First-principles data

otherwise H-covered Si(110), reaction SiH2Cl2(g) → SiHCl2* + H* (dissociative adsorption) at two top atoms that surface each other across a trough (bare Si and bare Si), 1.25 nm² cell by r2SCAN+rVV10 => Si-Si distance at the transition state (a bond that the reaction forms) 2.99 Å, H-Si distance at the transition state (a bond that the reaction forms) 2.25 Å, Si-H distance at the transition state (a bond that the reaction breaks) 1.54 Å, lower bound on the transition state's imaginary frequency 237 cm-1